bare rutile TiO2(110), ordered monolayer of the carboxylic acid C3H6O2 (R-COOH → RCOO* + H*, R = ethyl, H* on a surface anion), areal density 2.61 nm⁻², 1-molecule supercell
functional: rev-vdW-DF2
remark: sensitive to the slab's thickness
mean number of surface anchoring bonds: 2 per molecule
average O–Ti bond length (molecule–surface): 2.08 Å

(111) face of bare iridium, ordered monolayer of the alkyne C8H6 (R-C≡CH → RCC* + ½ H2, R = phenyl), areal density 3.93 nm⁻², 2-molecule supercell
functional: rev-vdW-DF2
mean number of surface anchoring bonds: 4 per molecule
average C–Ir bond length (molecule–surface): 2.06 Å